Computed values

At the RPBE//rev-vdW-DF2 level, the bond scission (CH3)3CNH2(a) → CH3C(CH2)(CH3)NH2(a) + H(a) on Mo(110) with an ethylbenzene adlayer of 1.7 molecules/nm² (1.75 nm² cell, PhEt: ethylbenzene) (remark: the layer rearranges into a higher form than its reference, and a lower one may exist; the search may have missed a lower arrangement of the layer; any barrier to entering the layer is left out) shows a transition-state level on the energy profile, with the gas-phase reactant as zero of 1.45 eV.